crystal  space group  system  method  remark  nuclear quadrupole coupling constant C_Q of ⁷³Ge [MHz]  N↑ − N↓ in the atom's Voronoi cell [electrons]
tetragonal GeO₂  -  Au_Ge, charge -1, spin 1, about D2h symmetry, nucleus: Ge with 6 O at 1.82 to 1.94 Å, 2.92 Å from the atom with the most spin, mean of 2 alike  DD-PBE0 on HSE06 geometries  -  -31.2  -0.001
α-quartz SiO₂  -  Ge_Si–Sn_Si complex, charge -1, spin 1/2, about C1 symmetry, nucleus: Ge with 4 O at 1.71 to 1.75 Å, part of the defect, 3.0 Å from the atom with the most spin  r2SCAN on HSE06 geometries  a lower, rearranged state exists  37.2  0.014
monoclinic ZrO₂  P2₁/c  Ge_Zr–Oᵢ complex, charge +1, spin 1/2, about C1 symmetry, nucleus: Ge with 6 O at 1.84 to 1.97 Å, part of the defect, 2.69 Å from the atom with the most spin  r2SCAN on HSE06 geometries  -  -12.7  -0.005
hexagonal La₂O₃  -  Ge_La–Ge_La complex, charge -1, spin 1/2, about C1 symmetry, nucleus: Ge with 3 O at 1.93 to 1.97 Å, part of the defect, 4.18 Å from the atom with the most spin  DD-PBE0 on HSE06 geometries  this charge is never the stable one  66.2  0.000